First-principles data

Zn2GeSiN4 (space group I-4) by DFT (r2SCAN) (remark: signs depend on the cell's orientation) => second-order NLO tensor element d14 4.46 pm/V, second-order NLO tensor element d31 -1.04 pm/V
langasite-type La3Ga5SnO14 by DFT (r2SCAN) (remark: signs depend on the cell's orientation) => second-order NLO tensor element d11 -2.30 pm/V